- La3GeN, (100) slab, thickness t ≈ 10 Å (ordered-cell indices), Gd substitution at the outermost La sites: DFT (r2SCAN) E_vac − EF 2.50 eV
- TaTi3C4 (tantalum titanium carbide) (Cmmm), neutral carbon vacancy (V_C) (next to 2 Ta and 4 Ti), 32-site supercell, all Δμ = 0 relative to the elemental phases: r2SCAN+D3(BJ)-ATM+SOC (remark: doubtful: it includes the strain energy of another functional's geometry) E_form 1.15 eV
- intermetallic Co3Rh2PtNi2 (Cm): DFT-PBEsol magnetic moment per atom 0.99 μB per atom
- AgInGeO4 (I-4), neutral interstitial oxygen (O_i), supercell of 28 atoms: DFT (r2SCAN) (remark: doubtful: the moment doesn't fit the electron count, so bands are partly filled on this k-mesh) net μ_spin per cell 0.661 μB, highest spin moment of any atom 0.165 μB
- Zr3Pd4P2As2 (I-42m): hybrid DFT (HSE06) crystal density 7.082 g cm⁻³, nearest-neighbor distance averaged over all atoms 2.572 Å, lattice parameter a 5.983 Å, lattice parameter c 11.94 Å, average distance d_avg from P to the 4 nearest atoms 2.571 Å
- intermetallic La4Co2Zn2Cd (P2/m): DFT (r2SCAN) E_form -0.19 eV/atom
- intermetallic Y3Pd2Zn (P-3m1): DFT-PBEsol volume 21.1 Å³/atom
- PdPtCo2Ge2 (palladium platinum cobalt germanide) (P4mm), neutral cobalt-on-palladium antisite (Co_Pd), supercell of 24 atoms: r2SCAN+rVV10 density of electronic states g(E) within roughly 0.4 eV on either side of the Fermi level 0.508 states/eV per atom, near-EF spin polarization -52.60 %, net μ_spin per cell 8.375 μB, highest spin moment of any atom 1.477 μB
- Ba3CrO5 (barium chromium oxide) (I4/mcm), neutral chromium vacancy (V_Cr), supercell of 36 atoms: PBE0 (remark: doubtful) computed largest eigenvalue gap in the neighborhood of the Fermi level 1.475 eV
- intermetallic Nb7Au (P4/mmm), neutral boron interstitial (B_i), 32-atom supercell, Au-rich conditions: PET-OMat-S (machine-learned potential) E_form 0.69 eV
- intermetallic Ti4MoAl3 (Cm), lead on the aluminum site (Pb_Al) (next to 4 Al, 2 Mo and 6 Ti), 1 in every 15 substituted: OFR2 density of electronic states g(E) within roughly 0.4 eV on either side of the Fermi level 0.822 states/eV per atom
- Ti2Mo2S7Te (P3m1), neutral Mo-on-Ti antisite (6-fold site), 36-atom cell: HSE06+D3(BJ) density of electronic states g(E) within roughly 0.4 eV on either side of the Fermi level 0.220 states/eV per atom, near-EF spin polarization 44.08 %, highest spin moment of any atom 0.533 μB
- intermetallic Ca2CdAuZn4 (Pm): MACE-MPA-0 (machine-learned potential) volume 20.7 Å³/atom
- intermetallic Ti4Ir2Co (R-3m), (10-11) facet, film thickness 10.9 Å: DFT-PBEsol γ_surf 2.32 J m-2
- KLiZnO2 (C2/m): hybrid DFT (HSE06) lattice parameter a 10.80 Å, lattice parameter b 3.342 Å, lattice parameter c 8.237 Å, crystal density 3.699 g cm⁻³, nearest-neighbor distance averaged over all atoms 2.119 Å, lattice parameter β (conventional cell) 120.0 °
- Ba2Y2Ge2O (I4/mmm), S substituting for O, 1 in 5: hybrid DFT (HSE06) energy of substitution 2.60 eV
- marrite (AgPbAsS3), (001) facet, film thickness 10.9 Å: DFT-PBEsol ionization potential (IP) 5.43 eV
- Ti6In2O (Fm-3m), (111) surface, 19.1 Å film: DFT (r2SCAN) γ_surf 2.06 J m-2
- SnSi5N8 (Pm), B substituting for Si (site 5 of 5), 1 in 10: GW (G0W0@r2SCAN) computed largest eigenvalue gap in the neighborhood of the Fermi level 3.062 eV, computed electronic gap between occupied and empty levels 1.004 eV
- intermetallic CaMgZn2Al2 (P-3m1): mBEEF density of electronic states g(E) within roughly 0.4 eV on either side of the Fermi level 0.366 states/eV per atom
- MgZn2S2Te (Imm2), (100) facet, film thickness 10.0 Å: hybrid DFT (HSE06) computed band gap 2.54 eV
- Ca6ZnAl (C2/m), neutral Al vacancy, 32-atom cell, from the pure elements: PET-MAD-S 1.6 (machine-learned potential) E_form 0.71 eV
- intermetallic TiAg4 (I4/m), (100) facet, film thickness 9.6 Å: hybrid DFT (HSE06) density of electronic states g(E) within roughly 0.2 eV on either side of the Fermi level 0.483 states/eV per atom
- intermetallic FeCo2Ni2 (R-3m): MEAM (force field) Voigt–Reuss–Hill shear modulus 79.82 GPa, aggregate Young's modulus Y (VRH) 210.9 GPa, elastic constant C11 323.5 GPa, elastic constant C12 143.5 GPa, elastic constant C13 129.1 GPa, elastic constant C33 320.4 GPa